| formula | space group | case | method | remark | result |
|---|---|---|---|---|---|
| Sn-doped Al₂₈Ga₁₈In₂N₄₈ under +2% strain | - | - | HSE (32% exact exchange) | - | energy over the unstrained binaries 39 meV per cation |
| type-A CoSi₂/Si interface with 2/3 ML of B in plane 2 and a doping concentration of 3 × 10²⁰ cm⁻³ | - | - | PBE | - | work of separation 2.75 J/m² |
| tetragonal BeNiThC | P4/nmm, tetragonal | - | r2SCAN | - | net moment 0.0 μB/atom |
| trigonal Ti₆N₂H | P-31m, trigonal | - | r2SCAN | - | net moment 0.0 μB/atom |
| orthorhombic Ti₃Pb₂Ba₂O₁₀ | Fmm2, orthorhombic | - | HSE06 | - | computed least direct gap 3.69 eV |
| crystal of AlN grown under hydrogen at 10^0 bar, anion share 1 and a temperature of 700 °C, with beryllium doping of 10^19 per cm³ | - | - | VASP (PBEsol) | hydrogen from H2 or its compound with the anion, whichever gives it the lower chemical potential | acceptor level 0.234 eV |
| Si: silicon with 1 B and 1 Sn added, and 3 Si removed, in charge state −1, structure 1aaaba | - | - | r2SCAN | - | energy from the start -0.26 eV |
| Ge: germanium with 2 N and 1 Si added, in charge state +2, structure 273360 | - | - | r2SCAN | - | energy from the start -0.82 eV |
| Cs2LiInF6:Cr³⁺ | - | - | Our DFT code and PySCF (periodic CASCI) | - | ²E level 1.938 eV; ⁴T2 absorption 1.860 eV; emission energy 1.286 eV |
| monoclinic ZnSr₂F₆ | P2₁/c, monoclinic | - | PBEsol | - | density 4.61 g/cm³ |
| rhombohedral GdLiO₂ | R-3m, rhombohedral | - | r2SCAN | - | largest atomic moment 6.82 μB; magnetisation 0.00 T; lead of parallel spins over the best other order -4 meV per magnetic atom |
| orthorhombic SmSF | Amm2, orthorhombic | - | r2SCAN | - | elongation of the equilibrium shape 1.04 |
| orthorhombic K₂AsF₅ | Cmcm, orthorhombic | - | r2SCAN | - | shear modulus 15 GPa; Young's modulus 39 GPa |
| orthorhombic GaYBa₂Te₅ | Cmc2₁, orthorhombic | - | r2SCAN+rVV10 | - | density 5.56 g/cm³; energy above competing phases 0 meV/atom; cohesive energy 4.24 eV/atom |
| LiMg2AlO4 | Cmmm | - | DD-r2SCANH | - | computed band gap 9.5 eV |
| H in Rh with 2 ppm Pt at 135 °C and +1.5 GPa | - | - | VASP (PBEsol) | positive pressure is hydrostatic tension | migration barrier 0.543 eV; trap's binding energy 0.0128 eV; log10 of the apparent D in m²/s -13.01; log10 of the permeability in mol/(m s Pa^½) -14.07 |
| GaN: GaN with 2 N added, in charge state +1, structure c8b57a | - | - | Our DFT code (PBEsol) | - | energy from the start 0.10 eV |
| lutetium orthoaluminate perovskite | - | - | HSE06 | - | computed least direct gap 7.76 eV |
| B1 scandium monosulphide | - | (100) face | r2SCAN | - | work function 2.7 eV |
| trigonal MgCaCs₂Cl₆ | P-3m1, trigonal | - | r2SCAN+rVV10 | - | net moment 0.0 μB/atom |
| orthorhombic AuAgZr | Cmcm, orthorhombic | - | r2SCAN+rVV10 | - | energy of formation -0.4 eV/atom |
| SrLaCu4 | P6/mmm | - | r2SCAN | - | density 6.20 g/cm³; energy above competing phases 25 meV/atom; cohesive energy 3.66 eV/atom; states at Fermi level 0.67 per eV per atom |
| orthorhombic RhYbGe | Pnma, orthorhombic | (210) face | r2SCAN | - | work function 3.5 eV |
| orthorhombic potassium tetrahydridozincate (K₂ZnH₄) | Fddd, orthorhombic | - | HSE06 | - | computed least direct gap 4.70 eV |